Compound	Space group	Case	Method	Remark	Result
V3Cr3Si2	R32	-	SCAN	-	density of states within about 0.4 eV of the Fermi energy 0.535 states/eV per atom
TaNbW2Se8	Pmm2	As substituting for Se (site 3 of 4), 1 in 16	PBE	-	density of states within about 0.4 eV of the Fermi energy 0.376 states/eV per atom
Mn2CoNiP2	P21/m	iron on the manganese site (site 1 of 2), with 25% iron	PBEsol	-	density of states within about 0.4 eV of the Fermi energy 0.648 states/eV per atom; spin polarization near the Fermi level -44.25 %; net spin magnetic moment per cell 8.907 μB; highest spin magnetic moment among all atomic sites 2.296 μB
HfZr2CN2	P-3m1	neutral Zr vacancy, 24-atom cell	PBEsol	-	density of states within about 0.4 eV of the Fermi energy 0.164 states/eV per atom
ZrTiPt2Si4	Pm	-	PBE	doubtful: the average over energy may be far from the value at the Fermi level itself, and can even change the other way	density of states within about 0.4 eV of the Fermi energy 0.425 states/eV per atom
MgSnAs2	R3m	tellurium on the arsenic site (next to 3 Mg and 1 Sn), substitution level 1/14	r2SCAN+D3(BJ)	-	density of states within about 0.4 eV of the Fermi energy 0.119 states/eV per atom
NiSi2	Fm-3m	-	r²SCAN	doubtful	density of states within about 0.4 eV of the Fermi energy 0.286 states/eV per atom
TaNbW2Si8	Cmm2	-	PBE	-	density of states within about 0.4 eV of the Fermi energy 0.247 states/eV per atom
BaHgPb	C2/m	Sr substituting for Ba, 25% Sr	LDA	-	density of states within about 0.4 eV of the Fermi energy 0.361 states/eV per atom
θ-TaN	P-6m2	neutral H interstitial, 36-atom cell	PBEsol	-	density of states within about 0.4 eV of the Fermi energy 0.068 states/eV per atom
SnGe3	R3m	-	r²SCAN	-	density of states within about 0.4 eV of the Fermi energy 0.059 states/eV per atom
ZrN	P63/mmc	-	PBEsol	-	density of states within about 0.4 eV of the Fermi energy 0.370 states/eV per atom
Ni3IrGe2Si2	I4mm	neutral iridium on the nickel site (next to 4 Ge and 2 Si), 32-atom supercell	r²SCAN	-	density of states within about 0.4 eV of the Fermi energy 0.235 states/eV per atom
PbSiGe2	Pmn21	neutral germanium-site vacancy (next to 1 Pb and 3 Si), 32-atom supercell	PBE	-	density of states within about 0.4 eV of the Fermi energy 0.303 states/eV per atom
TiNbSi4	F222	zirconium on the titanium site, with 25% zirconium	PBEsol	-	density of states within about 0.4 eV of the Fermi energy 0.286 states/eV per atom
Ir4Mn3Al	Im-3m	-	r²SCAN	-	density of states within about 0.4 eV of the Fermi energy 0.504 states/eV per atom; spin polarization near the Fermi level 95.33 %; highest spin magnetic moment among all atomic sites 3.581 μB
Co2NiAl3	P-3m1	neutral Ni vacancy, 36-atom cell	r2SCAN+rVV10	-	density of states within about 0.4 eV of the Fermi energy 0.370 states/eV per atom; spin polarization near the Fermi level 14.41 %; highest spin magnetic moment among all atomic sites 0.881 μB
Y2CoGa8	P4/mmm	indium on the gallium site (site 3 of 3), with 12.5% indium	r²SCAN	-	density of states within about 0.4 eV of the Fermi energy 0.333 states/eV per atom
MnB2	P6/mmm	neutral carbon interstitial defect, 24-atom supercell	r²SCAN	not the ground state	density of states within about 0.4 eV of the Fermi energy 0.371 states/eV per atom; spin polarization near the Fermi level 7.92 %; net spin magnetic moment per cell 16.07 μB; highest spin magnetic moment among all atomic sites 2.359 μB
YPtCu4	F-43m	-	PBEsol	-	density of states within about 0.4 eV of the Fermi energy 0.477 states/eV per atom
CuGaS2	Pmn21	-	PBE	-	density of states within about 0.4 eV of the Fermi energy 0.069 states/eV per atom
HfZrWMo3	R3m	-	optB88-vdW	-	density of states within about 0.4 eV of the Fermi energy 0.565 states/eV per atom
Hf4Ni7Ge6	Im-3m	palladium on the nickel site (6-fold site), with 14.3% palladium	r²SCAN	-	density of states within about 0.4 eV of the Fermi energy 0.703 states/eV per atom
TaNbS3Se	P3m1	Al substituting for Nb, 1 in 4	PBE	-	density of states within about 0.4 eV of the Fermi energy 0.557 states/eV per atom
PbHCl	P63/mmc	neutral H vacancy, 24-atom cell	r²SCAN	-	density of states within about 0.4 eV of the Fermi energy 0.144 states/eV per atom
Pt2Si	I4/mmm	neutral native silicon interstitial, 24-atom supercell	PBE	-	density of states within about 0.4 eV of the Fermi energy 0.388 states/eV per atom
Fe2Pt3Ni3	Pmm2	-	PBEsol	-	density of states within about 0.4 eV of the Fermi energy 0.917 states/eV per atom; spin polarization near the Fermi level -47.97 %; highest spin magnetic moment among all atomic sites 3.029 μB
cubic LaTiO3	Pm-3m	-	PBEsol	-	density of states within about 0.4 eV of the Fermi energy 0.411 states/eV per atom
HfNiSi2	Pmn21	-	r2SCAN+rVV10+SOC	-	density of states within about 0.4 eV of the Fermi energy 0.280 states/eV per atom
In2GaP2Bi	P3m1	Si substituting for Bi, 1 in 4	PBEsol	-	density of states within about 0.4 eV of the Fermi energy 0.108 states/eV per atom
CoSn2	I4/mcm	aluminum on the tin site, substitution level 1/16	r²SCAN	-	density of states within about 0.4 eV of the Fermi energy 0.497 states/eV per atom
CdMg4SeTe4	R-3m	arsenic on the tellurium site (next to 3 Cd and 3 Mg), substitution level 1/12	r²SCAN	-	density of states within about 0.4 eV of the Fermi energy 0.221 states/eV per atom